{"formula": "zinc blende GaN with Yb on 25% of the cation sites", "case": "stress-free, one quasi-random Ga36Yb12N48 cell", "xc": "r2SCAN+rVV10", "volume per cation site [Å³]": 25.14}
{"formula": "Mg-substituted polar orthorhombic HfO2 with Mg on 3.12% of cation sites and 1.56% of the O sites vacant to compensate it", "case": "epitaxial constraint: polar phase (111), biaxial strain +1%, orientation of lowest energy for this phase, 1 SQS, Hf31MgO63", "xc": "r2SCAN+rVV10", "volume per cation site [Å³]": 33.51, "mean in-plane stress (positive if tensile) [GPa]": 4.0}
{"formula": "monoclinic Hf0.5Zr0.5O2, space group P21/c, with Si substituted on 6.25% of the cation sublattice", "case": "epitaxial constraint: polar phase (001), biaxial strain -1%, orientation of lowest energy for this phase, 1 SQS, Hf15Zr15Si2O64", "xc": "r2SCAN+rVV10", "remark": "the monoclinic phase is strongly distorted", "volume per cation site [Å³]": 34.48, "mean in-plane stress (positive if tensile) [GPa]": -0.5}
{"formula": "polar o-Hf0.5Zr0.5O2 with 6.25% of the cations replaced by Ti", "case": "(111) film, +1% biaxial strain, one Hf15Zr15Ti2O64 SQS", "xc": "r2SCAN+rVV10", "volume per cation site [Å³]": 33.62, "mean polar displacement of the anions from their fluorite sites [Å]": 0.266, "mean in-plane stress (positive if tensile) [GPa]": 3.0}
{"formula": "orthorhombic Pca2_1 ZrO2:Sc (6.25% of cation sites) with compensating vacancies on 1.56% and additional uncompensated vacancies on 1.56% of the O sites", "case": "unstressed, a single quasi-random Zr30Sc2O62 supercell, uniform P reversal in which polar and spacer layers trade places", "xc": "r2SCAN+rVV10", "volume per cation site (at the transition state) [Å³]": 33.80, "computed band gap (at the transition state) [eV]": 1.44}
{"formula": "wurtzite ZnO containing 66.7 at.% magnesium relative to total cations", "case": "(0001) film, -3% biaxial strain, one Mg32Zn16O48 SQS", "xc": "r2SCAN+rVV10", "volume per cation site [Å³]": 22.77, "c/a ratio": 1.667, "mean internal parameter u": 0.3725, "mean in-plane stress (positive if tensile) [GPa]": -6.7}
{"formula": "polar orthorhombic (Pca21) Hf0.5Zr0.5O2 with Sc on 6.25% of the cation sites and compensating vacancies on 1.56% of the O sites", "case": "(111) film at -2% biaxial strain, one quasi-random Hf15Zr15Sc2O63 cell, uniform polarization reversal with the polar and spacer layers swapping roles", "xc": "r2SCAN+rVV10", "volume per cation site (at the transition state) [Å³]": 32.99, "computed band gap (at the transition state) [eV]": 4.25}
{"formula": "(Be, Hf)-codoped w-AlN with Be on 8.33% and Hf on 8.33% of cation sites", "case": "zero external stress, random alloy modelled by one Al40Be4Hf4N48 SQS", "xc": "r2SCAN+rVV10", "volume per cation site [Å³]": 21.02, "c/a ratio": 1.579, "mean internal parameter u": 0.3859}
{"formula": "wurtzite Al0.67Sc0.33N containing 4.17 at.% boron relative to total cations", "case": "zero external stress, random alloy modelled by one Al30Sc16B2N48 SQS", "xc": "r2SCAN+rVV10", "volume per cation site [Å³]": 22.68, "c/a ratio": 1.507, "mean internal parameter u": 0.3979}
{"formula": "wurtzite GaN doped with Be on 18.8% of cation sites and charge-compensated by vacancies on 6.25% of the N sites", "case": "zero external stress, random alloy modelled by one Ga39Be9N45 SQS", "xc": "r2SCAN+rVV10", "volume per cation site [Å³]": 21.76, "c/a ratio": 1.624, "mean internal parameter u": 0.3783}
{"formula": "polar orthorhombic (Pca21) ZrO2 with In on 12.5% of the cation sites and Ta on 12.5% of the cation sites", "case": "cell relaxed to zero stress, single Zr24In4Ta4O64 SQS, all units switched together through Pbcm, oxygen penetrating the cation planes", "xc": "r2SCAN+rVV10", "volume per cation site (at the transition state) [Å³]": 32.96, "computed band gap (at the transition state) [eV]": 4.08}
{"formula": "(Zn, Mo)-codoped w-AlN with Zn on 25% and Mo on 8.33% of cation sites", "case": "zero external stress, random alloy modelled by one Al32Zn12Mo4N48 SQS", "xc": "r2SCAN+rVV10", "volume per cation site [Å³]": 22.07, "c/a ratio": 1.601, "mean internal parameter u": 0.3791}
{"formula": "wurtzite AlN with Yb on 25% of the cation sites", "case": "stress-free, one quasi-random Al36Yb12N48 cell, lowest unconstrained path found for polarization reversal in 48 formula units", "xc": "r2SCAN+rVV10", "remark": "4f levels left out", "volume per cation site (at the transition state) [Å³]": 23.94, "c/a ratio (at the transition state)": 1.573, "computed band gap (at the transition state) [eV]": 3.45}
{"formula": "polar Pca2₁ phase of HfO2 with 6.25 cat.% Sc and F on 3.12% of anion sites", "case": "zero external stress, random alloy modelled by one Hf30Sc2O62F2 SQS", "xc": "r2SCAN+rVV10", "volume per cation site [Å³]": 33.12, "mean polar displacement of the anions from their fluorite sites [Å]": 0.284}
{"formula": "tetragonal (P42/nmc) phase of HfO2 doped with Sc on 12.5% of cation sites, with 3.12% of the O sites vacant for charge compensation", "case": "epitaxial constraint: polar phase (001), biaxial strain -2%, orientation of lowest energy for this phase, 1 SQS, Hf28Sc4O62", "xc": "r2SCAN+rVV10", "remark": "the tetragonal cell is distorted, and is tetragonal only on average", "volume per cation site [Å³]": 32.38, "mean in-plane stress (positive if tensile) [GPa]": -4.4}
{"formula": "layered hexagonal (held flat) ZnO with Mg on 50% of the cation sites", "case": "clamped to the wurtzite phase's (0001) plane at +1% biaxial strain, one quasi-random Zn24Mg24O48 cell", "xc": "r2SCAN+rVV10", "volume per cation site [Å³]": 21.09, "c/a ratio": 1.381, "mean in-plane stress (positive if tensile) [GPa]": -18.0}
{"formula": "polar orthorhombic (Pca21) ZrO2 with La on 3.12% of the cation sites and Ta on 3.12% of the cation sites", "case": "cell relaxed to zero stress, single Zr30LaTaO64 SQS, all units switched together through Pbcm, oxygen penetrating the cation planes", "xc": "r2SCAN+rVV10", "volume per cation site (at the transition state) [Å³]": 33.38, "computed band gap (at the transition state) [eV]": 4.16}
{"formula": "Sc-substituted polar orthorhombic ZrO2 with Sc on 6.25% of cation sites and 1.56% of the O sites vacant to compensate it", "case": "(111) film, +3% biaxial strain, one Zr30Sc2O63 SQS", "xc": "r2SCAN+rVV10", "remark": "the polar phase is strongly distorted", "volume per cation site [Å³]": 34.94, "mean polar displacement of the anions from their fluorite sites [Å]": 0.207, "mean in-plane stress (positive if tensile) [GPa]": 7.2}
{"formula": "tetragonal P42/nmc Hf0.5Zr0.5O2 with La and Ta substituting 6.25% and 6.25% of the cations, respectively", "case": "epitaxial constraint: polar phase (001), biaxial strain 0%, orientation of lowest energy for this phase, 1 SQS, Hf14Zr14La2Ta2O64", "xc": "r2SCAN+rVV10", "remark": "the tetragonal cell is distorted, and is tetragonal only on average", "volume per cation site [Å³]": 34.17, "mean in-plane stress (positive if tensile) [GPa]": -0.3}
{"formula": "polar orthorhombic (Pca21) HfO2 with Sn on 3.12% of the cation sites and uncompensated vacancies on 1.56% of the O sites", "case": "stress-free, one quasi-random Hf31SnO63 cell, uniform polarization reversal with oxygen crossing the cation planes, through Pbcm", "xc": "r2SCAN+rVV10", "volume per cation site (at the transition state) [Å³]": 32.34, "computed band gap (at the transition state) [eV]": 3.40}
{"formula": "wurtzite BeO containing 4.17 at.% magnesium relative to total cations", "case": "zero external stress, random alloy modelled by one Be46Mg2O48 SQS", "xc": "r2SCAN+rVV10", "volume per cation site [Å³]": 14.00, "c/a ratio": 1.620, "mean internal parameter u": 0.3782}
{"formula": "polar orthorhombic (Pca21) Hf0.5Zr0.5O2 with Sr on 6.25% of the cation sites and compensating vacancies on 3.12% of the O sites", "case": "stress-free, one quasi-random Hf15Zr15Sr2O62 cell", "xc": "r2SCAN+rVV10", "volume per cation site [Å³]": 34.02, "mean polar displacement of the anions from their fluorite sites [Å]": 0.276}
{"formula": "polar orthorhombic (Pca21) HfO2 with Al on 6.25% of the cation sites and F on 3.12% of the anion sites", "case": "stress-free, one quasi-random Hf30Al2O62F2 cell, uniform polarization reversal with the polar and spacer layers swapping roles", "xc": "r2SCAN+rVV10", "volume per cation site (at the transition state) [Å³]": 34.65, "computed band gap (at the transition state) [eV]": 5.44}
{"formula": "polar orthorhombic (Pca21) ZrO2 with Y on 3.12% of the cation sites, Ga on 3.12% of the cation sites and compensating vacancies on 1.56% of the O sites", "case": "stress-free, one quasi-random Zr30YGaO63 cell, lowest unconstrained path found for polarization reversal in 32 formula units", "xc": "r2SCAN+rVV10", "volume per cation site (at the transition state) [Å³]": 33.98, "computed band gap (at the transition state) [eV]": 4.20}
{"formula": "zinc blende GaN with Ca on 25% of the cation sites and Si on 25% of the cation sites", "case": "stress-free, one quasi-random Ga24Ca12Si12N48 cell", "xc": "r2SCAN+rVV10", "volume per cation site [Å³]": 24.09}
{"formula": "antipolar HfO2, orthorhombic, SG 61 (Pbca)", "case": "lattice-matched to the polar phase's (101) plane under +1% biaxial strain, in its own preferred orientation by energy", "xc": "r2SCAN+rVV10", "volume per cation site [Å³]": 33.31, "mean in-plane stress (positive if tensile) [GPa]": 4.6}
{"formula": "polar orthorhombic (Pca21) HfO2 with Ti on 6.25% of the cation sites", "case": "(001) film at -2% biaxial strain, one quasi-random Hf30Ti2O64 cell, uniform polarization reversal with the polar and spacer layers swapping roles", "xc": "r2SCAN+rVV10", "volume per cation site (at the transition state) [Å³]": 31.94, "computed band gap (at the transition state) [eV]": 3.50}
{"formula": "Al-substituted polar orthorhombic Hf0.5Zr0.5O2 with Al on 6.25% of cation sites and 1.56% of the O sites vacant to compensate it", "case": "epitaxial constraint: polar phase (001), biaxial strain 0%, orientation of lowest energy for this phase, 1 SQS, Hf15Zr15Al2O63", "xc": "r2SCAN+rVV10", "volume per cation site [Å³]": 33.21, "mean in-plane stress (positive if tensile) [GPa]": 0.0}
{"formula": "layered hexagonal ZnO alloyed with Ca (33.3% of the cation sublattice), flat layers imposed", "case": "zero external stress, random alloy modelled by one Zn32Ca16O48 SQS", "xc": "r2SCAN+rVV10", "volume per cation site [Å³]": 25.45, "c/a ratio": 1.282}
{"formula": "wurtzite AlN containing 8.33 at.% gadolinium relative to total cations", "case": "zero external stress, random alloy modelled by one Al44Gd4N48 SQS", "xc": "r2SCAN+rVV10", "volume per cation site [Å³]": 21.89, "c/a ratio": 1.589, "mean internal parameter u": 0.3839}
{"formula": "polar Pca2₁ phase of HfO2 with 3.12 cat.% Sc and F on 1.56% of anion sites", "case": "unstressed, a single quasi-random Hf31ScO63F supercell, uniform P reversal in which polar and spacer layers trade places", "xc": "r2SCAN+rVV10", "remark": "another path to the same state is lower", "volume per cation site (at the transition state) [Å³]": 35.14, "computed band gap (at the transition state) [eV]": 5.57}
{"formula": "wurtzite AlN containing 8.33 at.% ytterbium relative to total cations", "case": "zero external stress, random alloy modelled by one Al44Yb4N48 SQS", "xc": "r2SCAN+rVV10", "volume per cation site [Å³]": 21.66, "c/a ratio": 1.586, "mean internal parameter u": 0.3843}